Calculated properties

We ran DFT-r2SCAN on Ti diffusion along the Σ11 (113)[1-10] symmetric tilt grain boundary in fcc Cu (remark: this method missed its lab check) and found that its E$_{m}$(Ti_Cu–V_Cu) along [1$\bar{1}$0] is 0.72 eV and its E$_{m}$(Ti_Cu–V_Cu) along [33$\bar{2}$] is 1.06 eV.